DFT results

Pt8 Ti1 [I4/mmm, #139] by r²SCAN → superconducting Tc for a Coulomb pseudopotential of 0.10 0.29 K, superconducting Tc for a Coulomb pseudopotential of 0.16 0.00 K
Ba3 Nb1 O6 [P1, #1] by r²SCAN (remark: without LO-TO splitting) → ω_max(Γ) 728 cm⁻¹